Task: estimate the HSE06 hybrid DFT result for Sr2Sc2O5 in P4/mmm.
Answer: frequency of the lowest Γ-point optical mode (negative values denote imaginary frequencies) -44.10 cm⁻¹

Q: What does r2SCAN meta-GGA give for Li2Nb2Se3S in P3m1 (+3% axial strain along [11-20] at fixed cross-section)?
A: The E(ε) − E(0) is 7.915 meV atom⁻¹ and the uniaxial normal stress (compression negative) is 4.630 GPa.

Q: What does DFT-LDA give for SrBiAsO6 in P312?
A: The low-frequency dielectric constant is 11.

Q: What does DFT (PBEsol) give for AgSeO3 in P2_1/m ((001)-plane biaxial strain: +1.5%)?
A: The theoretical bandgap energy is 0.6 eV.